{"compound": "hydroxylated monoclinic ZrO2(-111), with 4.5 bridging OH per nm²", "system": "reaction SiMe3(NMe2) → SiMe3* + NMe2* (SiMe3(NMe2) = (dimethylamino)trimethylsilane), 1.33 nm² cell, gas at 10 Pa", "method": "transition-state theory on optB88-vdW//r2SCAN+rVV10", "remark": "r2SCAN+rVV10 missed its lab check on sticking probabilities; includes a rearrangement of the surface; the saddle may be that of another motion; with estimated vibrations", "log10 of the surface reaction rate constant relative to the adsorbed state, k in s⁻¹, T = 250 °C": -1.2}